[PBEsol on HSE06 geometries] hafnium(IV) oxide (HfO₂) in Pca2₁, Ti_Hf–Mg_Hf, charge -1, spin 1/2, about C1 symmetry, nucleus: O with 1 Mg at 2.08 Å and 2 Hf at 2.24 to 2.25 Å, with the most spin (remark: this charge is never the stable one; the electron may be partly the host's own): isotropic ¹⁷O hyperfine coupling a = -26.5 MHz, axial ¹⁷O hyperfine coupling b (A∥ = a + 2b) = -90.7 MHz, quadrupole coupling eQVzz/h of ¹⁷O = -9.51 MHz, net spin on the atom (in its Voronoi cell) = 0.613 electrons